[DFT (PBEsol)] silver (space group #225), substitutional magnesium atom (MgAg), site fraction 1/27: substitution energy E_sub = -0.58 eV
[DFT (PBE)] V₆GaSi (space group #200), copper on the gallium site (Cu_Ga), site fraction 1/4 (remark: doubtful: it includes the strain energy of another functional's geometry): substitution energy E_sub = 1.07 eV
[DFT (PBEsol)] Au2In3Sb (space group R3m), Zn substituting for Au (next to 5 In and 3 Sb), 1 in 8: substitution energy E_sub = 0.67 eV
[vdW-DF-cx] ordered Sn₀.₅Si₀.₅O₂ (space group #65), antimony on the tin site (SbSn), site fraction 1/4 (remark: doubtful: it includes the strain energy of another functional's geometry): substitution energy E_sub = 2.21 eV
[SevenNet-0 (machine-learned potential)] BaFe2Al9 (space group P6/mmm), Cr substituting for Fe, 1 in 4: substitution energy E_sub = 1.30 eV
[DFT-LDA] ordered WGe₀.₅Si₁.₅ (space group #43), arsenic on the silicon site (AsSi) (next to 3 Ge, 2 Si and 5 W), site fraction 1/12: substitution energy E_sub = 1.04 eV
[DFT (PBE)] dihafnium sulfide (space group #194), chlorine on the sulfur site (ClS), site fraction 1/8: substitution energy E_sub = 1.77 eV
[DFT (PBEsol)] Co₂HfSi₂ (space group #139), nickel on the cobalt site (NiCo), site fraction 1/10: substitution energy E_sub = 0.13 eV
[DFT (PBE)] body-centered cubic niobium, substitutional tantalum atom (TaNb), site fraction 1/32: substitution energy E_sub = -0.01 eV
[PET-OMat-S (machine-learned potential)] LiAg₂ (space group #164), nickel on the silver site (NiAg), site fraction 1/18: substitution energy E_sub = 0.74 eV
[PET-OMat-S (machine-learned potential)] molybdenum mononitride (space group #194), chromium on the molybdenum site (CrMo) (site 1 of 2), site fraction 1/16: substitution energy E_sub = -0.08 eV
[DFT-LDA] ZrSnS₄ (space group #10), arsenic on the sulfur site (AsS) (next to 1 Sn and 2 Zr), site fraction 1/16 (remark: doubtful: it includes the strain energy of another functional's geometry): substitution energy E_sub = 2.11 eV